CoAl5 [P-3m1], (10-10) surface, 9.7 Å film | DFT (PBEsol) | work function φ: 4.16 eV
In3GaAl3N7 [R3m], neutral Al vacancy (site 2 of 3), 42-atom cell, from the pure elements | DFT (r2SCAN) | formation enthalpy: 8.22 eV
L12 PtCu3 | r²SCAN-L | near-Fermi-level density of states (DOS, window half-width ≈ 0.4 eV): 0.486 states/eV per atom
Zr4PtSi [P4/mcc] | r²SCAN+SOC | E_f: -0.81 eV/atom
Ca2SnS2O2 [Pbam] | TPSSh | calculated band gap: 1.70 eV
Pt2Pd7 [P-62m] | EAM (force field) | lowest Γ-point phonon frequency excluding acoustic modes (imaginary reported as negative): 34.90 1/cm
C15 TiCr2, cobalt replacing titanium, substituted fraction x = 1/8 | DFT (PBEsol) | substitution energy: 1.71 eV
Zr4Au4Al3Ga [P-43m] | DFT (r2SCAN) | compression modulus: 128 GPa
cubic perovskite RbMgCl3, neutral native magnesium interstitial, supercell size: 40 atoms, reference: pure elements | DFT (LDA) (remark: doubtful: it includes the strain energy of another functional's geometry) | formation enthalpy: 2.91 eV
LaNbPO [P4/nmm], (100) surface, slab thickness = 12.0 Å | HISS | calculated band gap: 0.00 eV
Ba3NiO4 [R-3c], Zn substituting for Ni, 1 in 4 | HSE12s | calculated largest eigenvalue gap in the neighborhood of the Fermi level: 3.781 eV | calculated electronic gap between occupied and empty levels: 3.781 eV | net spin magnetic moment per cell: 6 μ_B | maximum site-projected spin moment: 1.656 μ_B
Fe5Al2 [R-3m], neutral carbon at an interstitial site, supercell size: 28 atoms | hybrid DFT (HSE06) | near-Fermi-level density of states (DOS, window half-width ≈ 0.4 eV): 0.280 states/eV per atom | spin polarization around the Fermi energy: -18.22 % | net spin magnetic moment per cell: 51.86 μ_B | maximum site-projected spin moment: 2.970 μ_B
V8Au [I4/mmm], (100) surface, slab thickness = 8.9 Å | DFT (PBEsol) | surface energy per unit area: 3.05 J m-2
ZrSiP2 [P1], Te substituting for P (next to 1 Si), 1 in 14 | hybrid DFT (HSE06) | near-Fermi-level density of states (DOS, window half-width ≈ 0.4 eV): 0.189 states/eV per atom
ordered Sn0.125Ge0.875 [Pm], neutral germanium vacancy defect (site 11 of 14), supercell size: 32 atoms | DFT (r2SCAN) | near-Fermi-level density of states (DOS, window half-width ≈ 0.4 eV): 0.162 states/eV per atom
Ta2RuNiSi2 [R3m], (11-20) surface, 10.2 Å film | DFT (r2SCAN) | surface energy per unit area: 2.58 J m-2